{"compound": "ordered WS0.75Se1.25", "space_group": "P3m1", "system": "P3m1-ordered, unlike-pair fraction 30%", "method": "GFN1-xTB (tight binding)", "volume per atom [Å³ per atom]": 18.0}
{"compound": "Si4Ge3C", "space_group": "P-43m", "method": "GGA-PBE", "volume per atom [Å³ per atom]": 18.6}